Calculated properties

Q: What does vdW-DF-cx give for a neutral N-on-C antisite (site 1 of 2) in Nb3AlC2N2 (P3m1) (32-atom cell, from the pure elements) (remark: doubtful: it includes the strain energy of another functional's geometry)?
A: The energy of formation is -2.44 eV.

Q: What does DFT-PBEsol give for V(Ca)^× (11-fold site) in Ca6NiAs2 (P-62m) (relative to the pure elements, supercell of 27 atoms)?
A: The energy of formation is 1.34 eV.

Task: estimate the optPBE-vdW result for a neutral Sc vacancy (8-fold site) in Sc3Rh4Ga (R-3m) (32-atom cell, from the pure elements) (remark: doubtful: it includes the strain energy of another functional's geometry).
Answer: energy of formation 3.06 eV

Task: estimate the SevenNet-0 (machine-learned potential) result for V(Si)^× (site 2 of 2) in Cu2Si (P-62m) (27-atom supercell, Si-rich conditions).
Answer: energy of formation -0.14 eV

Task: estimate the BLYP result for a neutral Pd vacancy in ScPdNi2 (P4/mmm) (32-atom cell, from the pure elements) (remark: doubtful: it includes the strain energy of another functional's geometry).
Answer: energy of formation 1.22 eV

Task: estimate the r²SCAN+rVV10 result for O(i)^× in LaFe3Ge2 (P6_3/mmc) (relative to the pure elements, supercell of 36 atoms) (remark: doubtful: the cell's symmetry or starting geometry may have kept it from a lower structure).
Answer: energy of formation -3.55 eV

Task: estimate the DFT (r2SCAN) result for Vac(Ni)^× (site 4 of 5) in VNi14Si (P4/mmm) (relative to the pure elements, supercell of 32 atoms) (remark: doubtful).
Answer: energy of formation 1.32 eV

Task: estimate the DFT-PBEsol result for Tl(Ba)^× in Ba2TlNbO6 (R-3) (relative to the pure elements, supercell of 30 atoms).
Answer: energy of formation 6.02 eV

Task: estimate the DFT (r2SCAN) result for V(B)^× in HfFe2B2 (I4/mmm) (relative to the pure elements, supercell of 40 atoms).
Answer: energy of formation 2.76 eV

Q: What does DFT (r2SCAN) give for a neutral F vacancy (5-fold site) in Rb2CuF5 (P4/mmm) (32-atom cell, from the pure elements)?
A: The energy of formation is 2.29 eV.

Task: estimate the r²SCAN+D3(BJ) result for a neutral Hf vacancy in HfTiTe4 (P-3m1) (36-atom cell, from the pure elements).
Answer: energy of formation 5.07 eV

Task: estimate the DFT (LDA) result for a neutral Se vacancy in a sheet of ZrTiSe2Te2 (36-atom cell, from the pure elements) (remark: doubtful: it includes the strain energy of another functional's geometry).
Answer: energy of formation 2.23 eV

Q: What does rVV10 give for O(i)^× in Hf5S2Se6Te2 (P3m1) (relative to the pure elements, supercell of 45 atoms)?
A: The energy of formation is -2.40 eV.

Task: estimate the vdW-DF2 result for a neutral Pd-on-Si antisite (6-fold site) in Pd2AuSi4 (R-3m) (28-atom cell, from the pure elements) (remark: doubtful: it includes the strain energy of another functional's geometry).
Answer: energy of formation -0.52 eV

Task: estimate the r²SCAN+rVV10 result for V(Se)^× (site 3 of 3) in WMo3Se6Te2 (P-6m2) (relative to the pure elements, supercell of 36 atoms).
Answer: energy of formation 3.39 eV

Q: What does DFT (LDA) give for a neutral Pd-on-Ni antisite (site 1 of 3) in Hf2PdNi3Al2 (P-4m2) (32-atom cell, from the pure elements) (remark: doubtful: it includes the strain energy of another functional's geometry)?
A: The energy of formation is -0.35 eV.

Task: estimate the DFT-PBEsol result for V(Zn)^× (site 2 of 3) in MgHgZn3Te5 (Cm) (relative to the pure elements, supercell of 30 atoms) (remark: doubtful).
Answer: energy of formation 2.26 eV

Task: estimate the SevenNet-0 (machine-learned potential) result for a neutral Al-on-Ti antisite (site 2 of 3) in Ti5Al2N3 (R-3m) (40-atom cell, from the pure elements).
Answer: energy of formation 1.72 eV

Q: What does PET-OMat-S (machine-learned potential) give for V(Au)^× (next to 4 Au, 6 Mn and 2 Pd) in Mn2PdAu3 (Cmmm) (relative to the pure elements, supercell of 36 atoms)?
A: The energy of formation is 1.28 eV.

Task: estimate the hybrid DFT (HSE06) result for a neutral Ba vacancy (next to 2 Ge, 3 I and 1 Te) in Ba4GeTeI2 (P2/m) (32-atom cell, from the pure elements) (remark: doubtful: it includes the strain energy of another functional's geometry).
Answer: energy of formation 2.80 eV

Task: estimate the DFT-PBEsol result for V(Al)^× (8-fold site) in Fe2AlSi (Pm-3m) (relative to the pure elements, supercell of 32 atoms).
Answer: energy of formation 3.27 eV

Q: What does PET-OMat-S (machine-learned potential) give for V(Te)^× (site 3 of 3) in Hf2TiSe3Te3 (P3m1) (relative to the pure elements, supercell of 36 atoms) (remark: doubtful: it includes the strain energy of another functional's geometry)?
A: The energy of formation is 1.98 eV.

Q: What does MS1 give for Pd(Ta)^× in TaPd5Al (P4/mmm) (relative to the pure elements, supercell of 28 atoms) (remark: doubtful: it includes the strain energy of another functional's geometry)?
A: The energy of formation is 1.68 eV.

Task: estimate the r²SCAN+rVV10+SOC result for Sn(i)^× in Pb5SnS6 (C2/m) (relative to the pure elements, supercell of 36 atoms) (remark: doubtful: it includes the strain energy of another functional's geometry).
Answer: energy of formation 2.11 eV

Q: What does r²SCAN+rVV10 give for Ta(Ti)^× in TiAlTa2C4 (P2/m) (relative to the pure elements, supercell of 32 atoms) (remark: doubtful)?
A: The energy of formation is 0.67 eV.

Task: estimate the DFT-PBEsol result for a neutral Nb vacancy (site 6 of 6) in Nb14RuPt (Cmmm) (32-atom cell, from the pure elements).
Answer: energy of formation 3.21 eV

Q: What does r²SCAN+D3(BJ) give for V(Au)^× in CaAu4Ag2 (I4/mmm) (relative to the pure elements, supercell of 28 atoms)?
A: The energy of formation is 0.95 eV.

Task: estimate the BEEF-vdW result for a neutral vanadium-on-Ti antisite in BaTiV2O8 (C2/m) (relative to the pure elements, supercell of 48 atoms) (remark: doubtful: it includes the strain energy of another functional's geometry).
Answer: energy of formation 2.38 eV

Task: estimate the DFT (r2SCAN) result for O(i)^× in Y3PtAl3Ge2 (P-62m) (relative to the pure elements, supercell of 27 atoms).
Answer: energy of formation -3.22 eV

Task: estimate the MACE-MPA-0 (machine-learned potential) result for Mg(Ta)^× (next to 12 Fe, 1 Mg and 3 Ta) in MgTa3Fe8 (P3m1) (relative to the pure elements, supercell of 36 atoms).
Answer: energy of formation 1.11 eV

Q: What does DFT-PBEsol give for V(Si)^× (site 3 of 5) in Zr2Ti6Si7Ge (Cm) (relative to the pure elements, supercell of 32 atoms)?
A: The energy of formation is 2.96 eV.

Task: estimate the DFT-PBEsol result for a neutral Bi-on-Te antisite (site 4 of 5) in La4BiTe7 (P-4m2) (24-atom cell, from the pure elements).
Answer: energy of formation 1.79 eV